Crystal	Symmetry	System	Functional	Calculated largest energy gap near the Fermi level [eV]	Calculated E<sub>LUMO</sub> − E<sub>HOMO</sub> [eV]
LuInTa<sub>2</sub>O<sub>8</sub>	P2	Zr-for-Lu substitution, substitution level 1/4	PBEsol	3.504	0.000